Simulation summary

Calculations on Ag1 Pd2 Re2 (#164) with r2SCAN yield a mean atomic volume of 15.2 Å3/atom.
With r2SCAN, we obtain for CaBe2Ge2-type PrNi2As2 (remark: 4f levels left out) a calculated energy band gap of 0.00 eV.